First-principles data

formula  space group  system  functional  remark  result
Mg4In4Al  Cm  -  DFT-PBEsol  -  volume per atom 22.1 A^3/atom
MnCo2Tl3  P4/mmm  -  DFT (r2SCAN)  -  lattice constant a 3.261 Å; c lattice constant 10.26 Å; calculated density 11.97 g cm⁻³; mean NN distance 2.832 Å
Sr2Pt3AuGa4  P-4m2  -  hybrid DFT (HSE06)  -  electronic density of states near the Fermi level (within about 0.2 eV) 0.379 states/eV per atom
BaSrIn2  R3m  -  MACE-MPA-0 (machine-learned potential)  -  lowest Γ-point phonon frequency excluding acoustic modes (imaginary reported as negative) 70.57 cm^-1
ZrPt5Co2  I4/mmm  spins alternating (100) planes  DFT (r2SCAN)  -  electronic density of states near the Fermi level (within about 0.4 eV) 0.529 states/eV per atom; highest spin magnetic moment among all atomic sites 2.182 μB; relative energy (reference: run with ferromagnetic initial moments) 70.67 meV per Co atom
Mg5Ti4Sc  P4/mmm, #123  -  PET-OMat-S (machine-learned potential)  -  C44 55.95 GPa; Poisson's ratio (Hill) 0.284; polycrystalline longitudinal sound velocity 5.924 km s⁻¹; aggregate shear-wave velocity VS 3.254 km s⁻¹; Debye temperature from elastic constants 397.9 K
Ni2AuIO6  R3, #146  on the lattice of AgNi2IO6  vdW-DF2  -  electronic density of states near the Fermi level (within about 0.2 eV) 0.617 states/eV per atom; spin polarisation in the vicinity of the Fermi level -45.13 %
Ta2V3W  R-3m  -2% biaxial strain in the (11-20) plane  PET-OMAD-S (machine-learned potential)  -  volume per atom 14.9 A^3/atom
Li5Si  P-62m, #189  -  SCAN  doubtful: it includes the strain energy of another functional's geometry  formation enthalpy -0.16 eV per atom
Cu11Ir  C2/m, #12  -  hybrid DFT (HSE06)  -  formation enthalpy 0.04 eV per atom
SnPt4Zr4GeSi2  Pm, #6  +2.4% uniaxial strain along [001]  hybrid DFT (HSE06)  -  computed minimum direct band gap 1.449 eV; orientationally averaged effective hole mass (harmonic average) 0.415 m₀; E_strained − E_unstrained 6.807 meV atom⁻¹; uniaxial stress (+ tensile, − compressive) 4.606 GPa
Al4Pt9Ni3  Amm2, #38  on the lattice of Pd3Pt9Al4  DFT (r2SCAN)  -  computed energy gap 0.00 eV
Bi2TeO6  Cmce, #64  -  DFT (r2SCAN)  -  strong-absorption onset (α = 10 μm⁻¹) 3.375 eV; optical reflectivity at a wavelength of 589 nm 17.57 %; real refractive index (589 nm) 2.443; extinction coefficient κ (λ = 589 nm) 0.001; real refractive index (193 nm) 2.427
NiTaNb2W4  C2/m  -3% biaxial strain in the (001) plane  DFT (r2SCAN)  -  maximum distance from Ta to its first-shell neighbors 2.815 Å; out-of-plane strain ε⊥ for the (001) orientation 3.083 %
lithium azide (LiN3)  R-3m, #166  -  hybrid DFT (HSE06)  -  electron band mass 1.55 m₀
PrKS2  R-3m, #166  -1.6% biaxial strain in the (0001) plane  vdW-DF2  -  spin polarisation in the vicinity of the Fermi level 100 %; highest spin magnetic moment among all atomic sites 1.905 μB